First-principles data

According to r²SCAN+rVV10, antipolar orthorhombic (Pbca) HfO2 with Sm on 18.8% of the cation sites and compensating vacancies on 4.69% of the O sites (stress-free, one quasi-random Hf26Sm6O61 cell) (remark: not checked against measurements; the polar phase is strongly distorted; a more distorted form of the stress-free antipolar phase is lower) has an energy above the polar orthorhombic phase (Pca2_1) of 4.4 meV per formula unit.